DFT results

HSE06 run on Ga vacancy near the HfO2/GaN(0001) interface, 4.2 Å into the GaN from interface 2, the N face, (000-1), of GaN against HfO2, at a site bonded to 4 N (remark: one site in one model; the defect moves or rebonds away from this site) finished: total spin magnetic moment (q = +1) = 0.00 Bohr magnetons, R_min(N-N) across the vacancy (charge +1) = 1.13 Å
HSE06 run on O-site P in free-standing BiOCl single layer (remark: such sites, shapes and spins missed their lab check) finished: overall spin moment when the charge is 0 = 1 Bohr magnetons, d_NN(P–Bi), q = 0 = 2.60 Å, Bader charge of the P atom in charge state 0 = -0.52 e, overall spin moment when the charge is -1 = 0.0 Bohr magnetons, d_NN(P–Bi), q = -1 = 2.58 Å, Bader charge of the P atom in charge state -1 = -0.74 e